Calculated properties

1. TaNbPd₃ [Cmcm], fixed TaNbAu₃ cell: r2SCAN minimum optical phonon frequency ω_min at the Γ point (imaginary modes negative) 58.50 1/cm
2. beta-cristobalite silicon dioxide [I4̄2d], [110]–[001] shear strain: +2.4%: PBEsol minimum optical phonon frequency ω_min at the Γ point (imaginary modes negative) 124.1 1/cm, mean phonon thermal conductivity κ_ph at a temperature of 300 K 8.390 W/(m·K) [lab value: unstrained SiO2 (amorphous, fused silica (transparent)): thermal conductivity = 1.38 W/(m K)]